{"compound": "BaPbTiSnO6", "space_group": "P4_2/mmc", "method": "RPBE", "remark": "doubtful: it includes the strain energy of another functional's geometry", "total-energy difference E − E(ordered F-43m) [meV per atom]": 0.921}
{"compound": "BaSrHfNbO6", "space_group": "P4_2/mmc", "method": "AM05", "remark": "doubtful: it includes the strain energy of another functional's geometry", "total-energy difference E − E(ordered F-43m) [meV per atom]": -2.159}